DFT results

[DFT-PBEsol] α-cristobalite SiO2(101) with 4.9 single silanols per nm², band of the Hf-Cl stretch of Cl bonded to Hf (one mode per cell) at the reacting site after the step O-HfCl3* + H2 → O-HfHCl2* + HCl (earlier: HfCl4 binds at O-H and loses Cl as HCl), 1.6 nm² cell (remark: the product may have lower forms): mean length of the stretching bonds = 2.308 Å
[r2SCAN+rVV10] adsorbate-free Ir(111), band of the symmetric Ga-C stretch of CH3 bonded to Ga (one mode per cell) at the reacting site after the step GaMe3 → GaMe2* + Me*, cell area 1.0 nm² (remark: the product may have lower forms): mean length of the stretching bonds = 1.992 Å, Cartesian force constant between the bond's two atoms (along the bond) = 8.7 eV/Å²
[rev-vdW-DF2] amorphous HfO2 with 6.7 OH/nm², band of the symmetric Hf-O stretch of O bonded to two Hf (one mode per cell) at the reacting site after the step O-H* + O-HfCl3* → (O)2HfCl2* + HCl (earlier: HfCl4 binds at O-H and loses Cl as HCl), cell area 1.2 nm² (remark: one small patch, and a learned potential made the glass; the product may have lower forms): mean length of the stretching bonds = 1.969 Å
[r2SCAN+rVV10] amorphous InGaZnO4 with 6.9 OH/nm², band of the antisymmetric Si-O stretch of O bonded to Ga and Si (one mode per cell) at the reacting site after the step O-H* + O-Si(SiCl3)Cl2* → (O)2Si(SiCl3)Cl* + HCl (earlier: Si2Cl6 binds at O-H and loses Cl as HCl; SiCl3 = trichlorosilyl), cell area 1.2 nm² (remark: one small patch, and a learned potential made the glass; the product may have lower forms): mean length of the stretching bonds = 1.607 Å, Cartesian force constant between the bond's two atoms (along the bond) = 30.0 eV/Å²
[r2SCAN+rVV10] β-Si3N4(0001) functionalized with NH2 at 6.0/nm² and NH at 6.0/nm², band of the symmetric N-H stretch of NH2 bonded to Si (one mode per cell) at the reacting site after the step N-H* + Hf(NEtMe)4 → N-Hf(NEtMe)3* + HNEtMe, cell area 1.5 nm² (remark: the product may have lower forms): mean length of the stretching bonds = 1.013 Å, Cartesian force constant between the bond's two atoms (along the bond) = 41.2 eV/Å²
[DFT-PBEsol] bare Rh(111), band of the antisymmetric C-H stretch of CH3 bonded to O (2 modes per cell) at the reacting site before the step OMe* + H* → MeOH (earlier: MeOH dissociates at a bond to H), 1.0 nm² cell: mean length of the stretching bonds = 1.104 Å
[r2SCAN+rVV10] Si(111), with one OH on each top Si atom, band of the Hf-O stretch of O bonded to Hf and Si (mixed with the motion of the slab's own bonds; one mode per cell) at the reacting site after the step O-H* + HfCl4 → O-HfCl3* + HCl, 1.2 nm² cell (remark: an idealized termination; the product may have lower forms): mean length of the stretching bonds = 1.957 Å, Cartesian force constant between the bond's two atoms (along the bond) = 15.2 eV/Å², share of the named motion in the band = 38 %
[rev-vdW-DF2] hydroxylated α-Al2O3(0001) (15.3 bridging OH/nm²), band of the C-C stretch of CH bonded to two C and Hf (mixed with the bend of CH bonded to two C and Hf; C-C stretch of CH3 bonded to C; the highest in wavenumber of 4 such; one mode per cell) at the reacting site after the step O-H* + Hf(MeCp)2Me(OMe) → O-Hf(MeCp)2(OMe)* + CH4, cell area 1.4 nm² (remark: the product may have lower forms): mean length of the stretching bonds = 1.419 Å
[rev-vdW-DF2] adsorbate-free Mo(110), band of the C-C stretch of CH3 bonded to C (mixed with the bend of CH bonded to two C and two Mo; C-C stretch of C bonded to three C and Mo; one mode per cell) at the reacting site after the step Pt(MeCp)Me3 → Pt(MeCp)Me2* + Me*, cell area 1.1 nm² (remark: other bonds also changed, which the equation doesn't show; the product may have lower forms): mean length of the stretching bonds = 1.503 Å
[DFT-PBEsol] adsorbate-free Ru(0001), band of the antisymmetric C-H stretch of CH3 bonded to C (6 modes per cell) at the reacting site after the step SiH3(NiPr2) → SiH3* + NiPr2*, cell area 1.0 nm² (remark: the product may have lower forms): mean length of the stretching bonds = 1.103 Å
[DFT-PBEsol] hydroxylated (0001) face of La2O3 in the hexagonal phase with an areal density of 10.0 OH per nm², band of the O-H stretch of OH bonded to two La (one mode per cell) at the reacting site after the step O-H* + MoO2Cl2 → O-MoO2Cl* + HCl, cell area 1.2 nm² (remark: one of several forms of this termination; the product may have lower forms): mean length of the stretching bonds = 0.971 Å
[DFT-PBEsol] adsorbate-free W(110), band of the Mo-C stretch of C bonded to Mo and O (mixed with the skeletal bend at C bonded to Mo and O; 2 modes per cell) at the reacting site after the step Mo(CO)6 → Mo(CO)5* + CO*, cell area 1.1 nm² (remark: the product may have lower forms): mean length of the stretching bonds = 2.031 Å
[DFT-PBEsol] otherwise H-passivated (110) surface of Ge, band of the Ge-H stretch of GeH bonded to three Ge (one mode per cell) beside the reacting site before the step SiH3CH3(g) → SiH2CH3* + H* (at two bonded surface atoms (bare Ge and bare Ge)), cell area 1.4 nm²: mean length of the stretching bonds = 1.558 Å
[DFT-PBEsol] Si0.5Ge0.5(001) slab with 2×1 reconstruction and H passivation of the remaining surface sites, band of the Si-Ge stretch of GeH3 bonded to Si (mixed with the motion of the slab's own bonds; 2 modes per cell) at the reacting site after the step Ge2H6(g) → GeH3* + GeH3* (at the two atoms of one dimer (bare Si and bare Si)), cell area 2.5 nm² (remark: the product may have lower forms): mean length of the stretching bonds = 2.374 Å
[r2SCAN+rVV10] GaAs(110), with one OH on each top Ga and one H on each top As, band of the antisymmetric Si-C stretch of CH3 bonded to Si (mixed with the rock of CH3 bonded to Si; 2 modes per cell) at the reacting site after the step O-H* + SiMe3(NMe2) → O-SiMe3* + HNMe2, 1.4 nm² cell (remark: the product may have lower forms): mean length of the stretching bonds = 1.868 Å, Cartesian force constant between the bond's two atoms (along the bond) = 14.7 eV/Å², share of the named motion in the band = 54 %